Calculated properties

NbNiAl2 in P4/mmm, Si substituting for Al, 1 in 16 / DFT-r2SCAN / lattice parameter a: 2.855 Å / length of lattice vector c: 6.899 Å / average bond length at the dopant site (4 nearest neighbors): 2.388 Å / relative change in mean atomic volume: -0.576 %
NiAs-type titanium monoselenide, W_{Ti}, substituted fraction x = 1/18 / DFT (LDA) (remark: doubtful: it includes the strain energy of another functional's geometry) / substitutional energy: 2.92 eV
tin ditelluride in R3̄m, ultrathin sheet, thickness 1 layer / rev-vdW-DF2 / work function Φ: 5.19 eV
NbTaAsP in P1, Mo_{Nb} (next to 2 As and 4 P), substituted fraction x = 1/12 / MACE-MPA-0 (machine-learned potential) / substitutional energy: 0.97 eV
Sn₄CdTe₅ in I4/mmm / DFT-HSE06 (remark: doubtful: it includes the strain energy of another functional's geometry) / E_f: -0.29 eV per atom
Ni₄Pt₃Co₃Fe₂ in P1̄ / DFT-HSE06 (remark: doubtful: it includes the strain energy of another functional's geometry) / E_f: -0.28 eV per atom
Zn₃Cd₂S₃Se₂(100) surface in Imm2, 4.0-Å-thick slab / HSEsol+SOC / ionization potential: 6.47 eV
HgAsP(112̄0) surface in R3m, 3.5-Å-thick slab / DFT-PBEsol / mean NN distance: 2.442 Å / extent of the slab's atomic coordinates along the surface normal: 1.675 Å / minimum distance between any two atoms: 2.191 Å